DFT results

r2SCAN+D3(BJ) run on Se2 Ti1 [#194] finished: bulk modulus = 42 GPa
DFT-PBEsol run on Cu1 La3 S7 Zr1 [#173], +1.2% biaxial strain in the (10-10) plane finished: mean electron effective mass = 0.80 electron masses
DFT-PBEsol run on PtZr [Pm-3m] finished: formation energy = -0.92 eV per atom [lab value: PtZr (Cmcm): formation enthalpy -190 kJ/mol]
evGW0@PBEsol run on Au1 Cu3 S2 [#155], +3% uniaxial strain along [0001] (remark: doubtful: the step to a band edge, which was taken from another method's bands, may not hold here) finished: calculated band gap = 1.65 eV
PET-OMat-S (machine-learned potential) run on Zr8Ru3Pd [P4/mmm], on the lattice of Ti8Ru3Pd finished: bulk modulus = 296 GPa
PBE+U run on Mg2CdCo2O5 [P1] finished: lattice constant a = 4.393 Å, lattice constant b = 5.368 Å, lattice constant c = 5.376 Å
DFT-PBEsol run on half-Heusler TiPdGe finished: transverse speed of sound in a polycrystal = 2.728 km/s, elastic Debye temperature = 354.6 K
DFT-HSE06 run on Al1 Lu4 Mg3 [#123] finished: bulk modulus = 51 GPa
MACE-MPA-0 (machine-learned potential) run on Ni1 Pd4 Ru4 [#139] finished: volume = 14.3 Å³ per atom
DFT-HSE06 run on Nb2Mg [I4/mmm] finished: density of states within about 0.2 eV of the Fermi level = 0.996 states/eV per atom, mean Fermi velocity = 3.313 10⁵ m/s
DFT-r2SCAN run on As1 Ga5 P2 Sb2 [#119] finished: volume = 24.0 Å³ per atom
PET-OMat-S (machine-learned potential) run on SrCu2O2 [I41/amd] finished: volume = 15.0 Å³ per atom